HSE predicts that a (11-20)-oriented surface of Fe2CoNi (R3m, no. 160) (6.2 Å thick) (remark: doubtful: the cells may differ in a second way, such as a distortion that only some of them made, so their differences needn't come from the stated change) has a near-Fermi-level density of states (DOS, window half-width ≈ 0.2 eV) of 0.169 states/eV per atom and a spin polarization near E_F of 34.65 %.